{"compound": "Ga4Au4Sc2YLa", "space_group": "C2/m", "method": "BLYP", "remark": "doubtful: it includes the strain energy of another functional's geometry", "YScAu2Ga2–LaScAu2Ga2 mixing energy (P-3m1 endmembers as reference) [meV per atom]": 9.317}